r2SCAN gives a dilute Cr solute in ZrNiBi (F-43m) (remark: it replaces Bi; with a chemical potential of -0.38 eV for the replaced atom) an enthalpy of solution from the pure element of -0.82 eV. r2SCAN+rVV10 gives a dilute Ru impurity in Sb4Te3 (R-3m, rhombohedral) (remark: it replaces Sb; with a chemical potential of 0.0 eV for the replaced atom) an enthalpy of solution from the pure element of 0.20 eV. r2SCAN gives a dilute Ir solute in PrPdZn (P-62m) (remark: it replaces Pd; with a chemical potential of -1.32 eV for the replaced atom) an enthalpy of solution from the pure element of -1.27 eV. r2SCAN predicts that a dilute Ga impurity in V3Te4 (C2/m, monoclinic) (remark: it replaces V; with a chemical potential of -0.92 eV for the replaced atom) has an enthalpy of solution from the pure element of 0.03 eV. r2SCAN predicts that a dilute Zr impurity in Mo2Ga2C (P63/mmc, hexagonal) (remark: it replaces Mo; with a chemical potential of -0.23 eV for the replaced atom) has an enthalpy of solution from the pure element of -1.10 eV. r2SCAN predicts that a dilute O solute on C's site in Ti3SiC2 (P63/mmc) (remark: with a chemical potential of -0.99 eV for the replaced atom) has an enthalpy of solution from the pure element of -4.56 eV. r2SCAN gives a dilute Al impurity in D023-ZrGa3 (I4/mmm, tetragonal) (remark: it replaces Ga; with a chemical potential of -0.16 eV for the replaced atom) an enthalpy of solution from the pure element of -0.30 eV. r2SCAN predicts that a dilute Pd solute in antiperovskite Sc3InN (Pm-3m) (remark: it replaces In; with a chemical potential of -1.95 eV for the replaced atom) has an enthalpy of solution from the pure element of -1.95 eV. r2SCAN gives a dilute Ga impurity in EuZn2Ge2 (P4/nmm, tetragonal) (remark: it replaces Ge; with a chemical potential of -0.06 eV for the replaced atom) an enthalpy of solution from the pure element of -0.30 eV. r2SCAN gives a dilute Sr impurity in hexagonal Mn3Ge (P63/mmc, hexagonal) (remark: it replaces Mn; with a chemical potential of -0.05 eV for the replaced atom) an enthalpy of solution from the pure element of 2.92 eV. r2SCAN gives a dilute Cr impurity in Mg2NiRh5B2 (P4/mbm, tetragonal) (remark: it replaces Ni; with a chemical potential of -0.33 eV for the replaced atom) an enthalpy of solution from the pure element of -0.44 eV. r2SCAN gives a dilute boron-for-silicon substitution in ThSi2-type yttrium disilicide (I41/amd, tetragonal) (remark: with a chemical potential of 0.0 eV for the replaced atom) an enthalpy of solution from the pure element of 0.09 eV.